PtPd3 (space group P-6m2, hexagonal), (11-20) surface plane, film 6.8 angstroms in thickness | HSEsol | vacuum work function: 4.97 eV
MoPt2SiGe2 (space group Pmc21) | PET-OMAD-S (machine-learned potential) | volume per atom: 15.3 Å^3/atom